1. hydroxylated (101) face of α-cristobalite SiO₂ with 4.9 OH nm⁻² present as single silanols, band of the O-H stretch of hydrogen-bonded OH bonded to Si (one mode per cell) at the reacting site after the step O-H* + Hf(OEt)4 → O-Hf(OEt)3* + EtOH, cell covering 1.6 square nanometres: DFT (PBEsol) (remark: not checked against measurements; the product may have lower forms; rough, from few k-points) sum of the two in-plane components of the infrared intensity per cell 1900 km/mol